Simulation summary

When P on Si's site in Tl2SiS3 (P-1) is calculated with r2SCAN+rVV10 with HSE06 band edges, the transition level ε(+1/-1) measured from the VBM is 1.42 eV and the transition level ε(+1/-1) measured down from the CBM is 1.22 eV.

When V_{N}–Hf_{Al} in wurtzite AlN is calculated with PBE0, the transition level ε(+3/+2) measured from the VBM is 0.83 eV, the transition level ε(+2/+1) measured from the VBM is 3.20 eV, the transition level ε(+1/0) measured from the VBM is 3.72 eV, the transition level ε(0/-1) measured from the VBM is 4.67 eV and the transition level ε(-1/-2) measured from the VBM is 5.23 eV.

When the Nb_{Zr} defect in lutetium zirconium oxide Lu4Zr3O12 (P1, No. 1) (site 1a: 0.39 0.69 0.86) is calculated with DD-RSH-CAM, the transition level ε(+1/0) measured from the VBM is 4.56 eV, the transition level ε(+1/0) measured down from the CBM is 2.67 eV, the transition level ε(0/-1) measured from the VBM is 5.68 eV, the transition level ε(0/-1) measured down from the CBM is 1.55 eV, the transition level ε(-1/-3) measured from the VBM is 6.33 eV and the transition level ε(-1/-3) measured down from the CBM is 0.91 eV.

When the V_{Y} defect in T-YTaO4 (I41/a, No. 88) is calculated with HSE06 (remark: further charges may be stable), the transition level ε(-1/-3) measured from the VBM is 1.26 eV and the transition level ε(-1/-3) measured down from the CBM is 4.79 eV.